self-consistent phonons (a learned potential corrected by PBEsol, on DFT's structure as the potential relaxed it when warm) predicts that cesium strontium chloride (CsSrCl₃) in P4/mbm has an anharmonicity σ at 300 K by SCPH as relaxed by a learned potential corrected to PBEsol of 0.41.